IrAl in Pm-3m, No. 221, Ta diffusion via vacancies, on Ir's site, paired with a vacancy of Ir by RPBE on r2SCAN geometries → Ta magnetic moment at the saddle point 0 μB